Computed values

Sc3Cd2In [P4/mmm], (100) plane strained biaxially by +1.2%
functional: r2SCAN
unit cell dimension c: 10.74 angstrom
density ρ: 5.911 g/cm³
avg. NN distance rNN: 3.060 angstrom
shortest bond length from Cd to its first coordination sphere: 3.044 angstrom
maximum first-shell bond length around cadmium: 3.070 angstrom
strain perpendicular to the (100) plane: -1.621 %

HfTiZr2O2 [P1]
functional: EV93
electronic DOS in a window of about ±0.4 eV centered on the Fermi energy: 0.359 states/eV per atom

C8H6BrN3O2 [P-1], (001) plane strained biaxially by -2.4%
functional: r²SCAN+rVV10
orientationally averaged effective hole mass (harmonic average): 2.993 mₑ
energy relative to the unstrained structure: 1.680 meV/atom
direction-averaged in-plane stress σip (positive for tension): -1.160 GPa

MgMo5Te8 [F-43m]
functional: MACE-MPA-0 (machine-learned potential)
heat of formation: 0.10 eV per atom